{"compound": "6 ML WSe₂ with layer sequence (AbA)(BcB)(CaC)(AbA)(BcB)(CaC)", "system": "site order: bottom to top, uppercase = anion", "method": "r2SCAN+rVV10", "remark": "not checked against measurements", "energy of the valence band top at the Gamma point measured from the vacuum level above [eV]": -5.141, "contribution of layer 1 from the bottom to the valence band maximum [%]": 0.00, "contribution of layer 2 from the bottom to the valence band maximum [%]": 2, "contribution of layer 3 from the bottom to the valence band maximum [%]": 9, "contribution of layer 4 from the bottom to the valence band maximum [%]": 30, "contribution of layer 5 from the bottom to the valence band maximum [%]": 44}